Computed values

indium gallium aluminum nitride (InGaAl3N5) (Cm), C substituting for N (next to 2 Al, 1 Ga and 1 In), 1-in-15 replacement
functional: BLYP
net spin magnetization integrated over the cell: 0.999 μ_B
maximum site-projected spin moment: 0.252 μ_B

In2Al3N5 (I-4m2), C substituting for N (site 3 of 3), 1 in 25
functional: HLE17
net spin magnetization integrated over the cell: 1.006 μ_B
maximum site-projected spin moment: 0.363 μ_B